HSE06 run on Ti4Pt4Sn3Si (P-43m, #215) (remark: doubtful: it includes the strain energy of another functional's geometry) finished: enthalpy of mixing ΔH_mix from the F-43m end members TiPtSn and TiPtSi = 16.59 meV per atom
TM run on Ti2Pt2SnSi (P-4m2, #115) finished: enthalpy of mixing ΔH_mix from the F-43m end members TiPtSn and TiPtSi = 23.59 meV per atom